Calculated properties

At the GGA-PBE level, ordered Zn0.25Cd0.75O (P-43m, cubic) (-0.5% biaxial strain in the (001) plane) shows a volume of 15.5 Å³ per atom.

At the SCAN level, TaGeSi (Fdd2, orthorhombic) (+1.5% uniaxial strain along [100]) shows a density of states within about 0.2 eV of the Fermi level of 0.282 states/eV per atom.